Simulation summary

| formula | symmetry | method | result | experiment |
|---|---|---|---|---|
| zircon-type LuVO4 | I41/amd | r²SCAN | calculated density 6.29 g/cc; energy relative to competing phases -196 meV per atom; crystal binding energy relative to isolated atoms 6.64 eV per atom | density 6.23 g/cm³ (zircon type) |
| CaCo2Ge2 | I4/mmm | r²SCAN | calculated density 6.32 g/cc; energy relative to competing phases -54 meV per atom; crystal binding energy relative to isolated atoms 4.26 eV per atom; density of states at the Fermi level 0.33 per eV per atom | - |
| B4 Ta1 Y1 | P6/mmm | r²SCAN | calculated density 8.39 g/cc; energy relative to competing phases -51 meV per atom; crystal binding energy relative to isolated atoms 6.93 eV per atom; density of states at the Fermi level 0.15 per eV per atom | - |
| Cl2 Nb1 S1 | C2 | r²SCAN+rVV10 | calculated density 3.49 g/cc; energy relative to competing phases 152 meV per atom; crystal binding energy relative to isolated atoms 4.45 eV per atom | - |
| B2 Nb1 Zr1 | Amm2 | r²SCAN | calculated density 6.86 g/cc; energy relative to competing phases 46 meV per atom; crystal binding energy relative to isolated atoms 6.91 eV per atom; density of states at the Fermi level 0.35 per eV per atom | - |
| Ni2AlSi | P63/mmc | r²SCAN | calculated density 5.97 g/cc; energy relative to competing phases -6 meV per atom; crystal binding energy relative to isolated atoms 4.98 eV per atom; density of states at the Fermi level 0.27 per eV per atom | - |
| beta-silver sulfide bromide | - | r²SCAN+rVV10 | calculated density 6.39 g/cc; energy relative to competing phases 74 meV per atom; crystal binding energy relative to isolated atoms 2.98 eV per atom | - |
| Ru1 Sn2 Y1 | Cmcm | GGA-PBEsol | calculated density 8.41 g/cc; density of states at the Fermi level 0.40 per eV per atom | - |